Computed values

## Cs₃PSeS₂ [Cm, #8]
SCAN+rVV10 results
remark: doubtful: it includes the strain energy of another functional's geometry
ΔE_mix vs. R3m Cs₃PS₃ and R3m Cs₃PSe₃: 4.362 meV atom⁻¹

## Cs₆P₂Se₅S [Cm, #8]
SCAN+rVV10 results
remark: doubtful: it includes the strain energy of another functional's geometry
ΔE_mix vs. R3m Cs₃PS₃ and R3m Cs₃PSe₃: 2.149 meV atom⁻¹